Simulation summary

1. silver sulfide Ag$_2$S (Cmcm, #63): HSEsol calculated minimum direct band gap 1.98 eV, calculated band gap including spin-orbit coupling 1.95 eV, crystallographic density D$_x$ 6.70 g/cc; vs lab value: Ag2S (P21/c): band gap 0.9 eV (300 K), band gap 1.1 eV (approximate value); Ag2S (phase not stated): density 7 g/cm³ (acanthite or argentite, not distinguished)
2. tantalum aluminum carbide Ta$_3$AlC (Cmcm, #63): r2SCAN+rVV10 magnetic moment per atom 0.00 Bohr magnetons per atom
3. Ti$_3$Ni$_2$Zn$_3$ intermetallic (R-3m, #166): DFT (r2SCAN) shear modulus μ 46 GPa, Young modulus 125 GPa
4. chalcopyrite CuAlSe2 (I-42d), temperature: 300, mass of: Al, mass: 119.0: Boltzmann equation in r2SCAN+rVV10, with Al's mass set to 119 wave-like tunneling fraction of the lattice thermal conductivity at 300 K from the Boltzmann transport equation in r2SCAN with the mass of one element altered 1.56 %, relative weight of four-phonon processes in the scattering of heat-conducting phonons at 300 K after changing the mass of one atomic species (r2SCAN Boltzmann transport) 18.1 %, Λ$_{50}$ at 300 K (phonon BTE, r2SCAN, mass of one element changed) 319.9 nm, κ$_{ph}$,a (300 K, r2SCAN BTE, modified mass for one atomic species) 8.71 W/mK, b-axis lattice thermal conductivity at 300 K (BTE, r2SCAN) with the atomic mass of one element changed 8.71 W/mK, κ$_{ph}$ ∥ c (300 K, phonon BTE, DFT-r2SCAN, modified mass for one element) 9.99 W/mK
5. MgZnTeSe (P3m1, #156), temperature: 900, bands: hse06, carriers: electrons, doping: 19: r2SCAN's bands fitted to HSE06's (with spin-orbit coupling) band gap used in the calculation (HSE06 with spin-orbit coupling) 2.25 eV
6. olivine-type Mg$_2$GeS$_4$: hybrid DFT (HSE06) calculated minimum direct band gap 3.59 eV
7. barium hafnium oxide Ba$_6$HfO$_8$ (Fm-3m, #225): PBE0 total (electronic + ionic) dielectric constant 23.5
8. palladium molybdenum oxide PdMoO$_4$ (P-1, #2): r2SCAN+U 4-phonon to total scattering rate ratio τ$_{4ph}$⁻¹/τ$_{tot}$⁻¹ for heat-carrying modes (phonon BTE, r2SCAN+U, 300 K) 4.7 %